Calculations on Mg₂HgSe₂Te (Cmc2₁) with hybrid DFT (HSE06) yield a V/N of 29 Å³/atom.
With MACE-MPA-0 (machine-learned potential), we obtain for LuScC3N6 (R3) a V/N of 15 Å³/atom.